Computed values

crystal	symmetry	system	functional	remark	result	experiment
B1 La1 Ni1 Rh2	P4/mmm, No. 123	-	DFT-r2SCAN	-	DOS near EF (about ±0.4 eV) 0.221 states/eV per atom	-
C2 N3 Ta4 Ti1	P3m1, No. 156	-	DFT-PBEsol	-	K0 317 GPa	-
GeSi3	P-4m2	+1.5% shear strain between [100] and [001]	DFT-r2SCAN	-	ΔE vs. the undeformed cell 1.144 meV atom⁻¹; shear stress 1.192 GPa	-
SrAlGaSe4	Ama2	-	MACE-MPA-0 (machine-learned potential)	-	isotropic shear modulus μ (Hill approximation) 19.67 GPa; Young's modulus E in the Hill approximation 49.12 GPa; Voigt-Reuss-Hill Poisson ratio ν_VRH 0.249; longitudinal wave speed cL in a polycrystal 3.704 km s⁻¹; shear sound speed (polycrystalline) 2.142 km s⁻¹; Debye temperature from elastic constants 234.0 K	-
As1 Br1 Te1	P63mc, No. 186	-	rev-vdW-DF2	-	me* 0.23 m_e	-
Al1 Se1 Zr1	P4/nmm, No. 129	-	DFT-PBEsol	-	volume 19.3 Å³ per atom	-
hexagonal lithium phosphide	P63/mmc, No. 194	-	DFT-PBEsol	-	Debye temperature from elastic constants 659.7 K	-
tellurium (Te)	Fmmm, No. 69	-	MN12-SX	-	theoretical electronic band gap 0.00 eV	Te (P3121): band gap = 0.34 eV (300 K)
Mg3Y6Cu2Ni	Cmmm	-0.5% biaxial strain in the (010) plane	vdW-DF3-opt2	-	theoretical electronic band gap 0.00 eV	-
Sn2 Ti1	I4/mmm, No. 139	-	DFT (LDA)	-	DOS near EF (about ±0.2 eV) 1.112 states/eV per atom; average Fermi velocity 3.878 10⁵ m/s	-
Al1 B3 Ga1 N5	R3m, No. 160	at 20 GPa	DFT-PBEsol	without LO-TO splitting	highest phonon wavenumber at q = 0 (without LO–TO splitting) 1285 cm⁻¹	-
Cd4 S3 Te2 Zn1	R3m, No. 160	-	DFT-HSE06	-	theoretical minimum direct band gap 0.658 eV	-
Al3 As4 In2 P1	I-4m2, No. 119	-	r2SCAN+D3(BJ)	-	static dielectric constant ε0 11.5	-
Ba3SrHf4O12	Amm2	+1.2% biaxial strain in the (001) plane	DFT-PBEsol	-	ΔE vs. the undeformed cell 3.805 meV atom⁻¹; mean in-plane stress σ∥ (positive = tensile) 3.521 GPa	-
BaLuO6I	P312	+3% biaxial strain in the (0001) plane, other dimensions held	DFT-HSE06	-	theoretical electronic band gap 3.94 eV	-
Ni2 Pd1 Pt1 Te8	C2/m, No. 12	-	r2SCAN+D3(BJ)	-	crystal density 8.462 g/cm^3; mean nearest-neighbour distance 2.610 Å; lattice constant a 10.45 Å; b-axis length 7.889 Å; c lattice constant 6.851 Å; cell angle beta (conventional cell) 90.22 degrees	-
Al1 Au1 S2	I-42d, No. 122	-	DFT-PBEsol	-	volume 20.4 Å³ per atom	-
MoIr5	Cmmm	at 12 GPa	HSE12s	-	DOS near EF (about ±0.2 eV) 0.474 states/eV per atom	-
Co1 Ni2	I4/mmm, No. 139	+1% biaxial strain in the (001) plane, other dimensions held	mBEEF	-	net magnetization 1.08 μB/atom	-
Mg2La4TlGaN2	I4/mmm	-	optPBE-vdW	-	volume 23.6 Å³ per atom	-
ZrAl3-type Pd3In	I4/mmm, No. 139	+2% uniaxial strain along [001], other dimensions held	DFT-r2SCAN	-	DOS near EF (about ±0.2 eV) 0.325 states/eV per atom; ΔE vs. the undeformed cell 3.806 meV atom⁻¹; σ (uniaxial, tension positive) 3.717 GPa	-
zinc blende ZnS	-	+2% uniaxial strain along [001], other dimensions held	DFT-PBEsol	-	theoretical minimum direct band gap 1.976 eV	unstrained ZnS (sphalerite, F-43m): band gap = 3.6 eV (at Γ)
Mo4 Ta1	R-3m, No. 166	-	RPA@r2SCAN	-	formation enthalpy -0.11 eV per atom	-
Cl1 Sb1 Sr4 Te2	I4/mmm, No. 139	+1.2% biaxial strain in the (100) plane	r2SCAN50	-	theoretical minimum direct band gap 3.856 eV	-